1. cubic BAs, Ni_B, spin magnetic moments of 2 and 1 μB in charge states -1 and -2, respectively: DFT (r2SCAN) (remark: such values missed their lab check) structural relaxation energy of the q = -1 state from the atomic positions of the q = -2 state 0.15 eV, Huang-Rhys parameter for charge state -1, from the relaxed geometry of charge state -2 7.1, energy of the effective phonon mode at charge -1, 1D configuration coordinate for the -1/-2 transition 20 meV, structural relaxation energy of the q = -2 state from the atomic positions of the q = -1 state 0.13 eV, Huang-Rhys parameter for charge state -2, from the relaxed geometry of charge state -1 6.4, energy of the effective phonon mode at charge -2, 1D configuration coordinate for the -1/-2 transition 20 meV
2. (Zn, Ta) co-doped BaTiO3 perovskite (1 Zn and 2 Ta on Ti sites per 8 f.u.), stress-free monoclinic Cm phase, most stable ordering found, pseudocubic frame with a ≤ b ≤ c: DFT (LDA) (remark: not checked against measurements; the cell is polar, so this may be a frozen ferroelectric's response; includes local shifts around the defects) polarization estimated from nominal ionic charges 11.5 μC/cm2
3. reaction AlH2(EtCp)* → AlH2* + (EtCp)* on Al/Ru-terminated RuAl(110): harmonic transition-state theory on RPBE//rev-vdW-DF2 (remark: an adsorbate's ring lies on the surface, and has nearly left its metal; close to its periodic image, so may depend on the cell's size; the barrier may be too low, as DFT didn't follow the whole path) base-10 logarithm of the forward reaction rate constant in s⁻¹ at 200 °C 1.9, base-10 logarithm of the forward reaction rate constant in s⁻¹ at 300 °C 3.9, base-10 logarithm of the forward reaction rate constant in s⁻¹ at 400 °C 5.3
4. HfN (hafnium nitride) [Fm-3m], bound C–vacancy pair, with the vacancy on the N site,, C–Hf coordination number 6, E_f(V_N) included, reference states: diamond and elemental N: DFT (r2SCAN) (remark: not checked against measurements) E_sol (no ZPE) 1.03 eV
5. Si(100)-(2×1) with the dangling bond of every dimer atom saturated by one F, surface F atom (bonded to Si, and to Ta of the adsorbate; 0.2 Å above the adsorbate-free surface's top heavy atom) beside intact adsorbed Ta(NMe2)5, surface concentration Γ = 0.85 nm⁻²: PBEsol ΔSCF on r2SCAN+rVV10 geometries (remark: its lab check passed, but had no case like this; at best metastable, as a reacted form is lower) F 1s core ionization energy (relative to the vacuum level of the surface with no adsorbate, calibrated using one experimental peak) 690.60 eV
6. NiSi (nickel silicide) [Pnma], As-F complex (substitutional As and off-center substitutional F on two Si sites), MnP-type structure, 96-site supercell, pair separation 3.22 Å (ideal site separation 3.80 Å), 2 shared host neighbours, F coordinated by 3 Ni: RPBE on rescaled r2SCAN geometries (remark: not checked against measurements; may include binding to the vacancy beside F; the interaction reaches far, so further shells and periodic images may matter) binding energy Eb (positive values indicate an attractive interaction) 0.139 eV
7. wurtzite GaN [P63mc], Fe on Ga's site next to interstitial N, net spin 4 μB at charge 0 and 3 μB at charge -1: DFT (r2SCAN) (remark: such barriers missed their lab check, and real ones can be far lower) classical electron trapping barrier from configuration-coordinate potential energy curves, defect charge 0 before capture 0.22 eV, Marcus electron-capture barrier, q = 0 0.12 eV, Marcus activation energy for hole capture by the defect in charge state -1 1.12 eV
8. 4H-SiC, (Al_Si–F_C) defect complex, 4H, q = 0, sites: C (4 Si at 1.89 Å) and Si (4 C at 1.89–1.90 Å): DFT (r2SCAN) q_Bader(C) averaged over 2 atoms 2.2 Å from the defect center -2.78 e, net atomic charge from Bader analysis for one Si atom 2.5 Å from the center of the defect 2.83 e, net atomic charge from Bader analysis for one C atom 2.6 Å from the center of the defect -2.79 e, q_Bader(Si) averaged over 2 atoms 2.8 Å from the defect center 2.04 e, q_Bader(Si) averaged over 2 atoms 2.9 Å from the defect center 2.75 e, q_Bader(C) averaged over 2 atoms 3.1 Å from the defect center -2.75 e